## BeMgN4Si2 in Pc, (010)-oriented surface
r2SCAN+rVV10 results
ionisation energy: 5.0 eV

## BeCaCd2Te4 in I-4
r2SCAN+rVV10 results
atomic volume: 33 Å³ per atom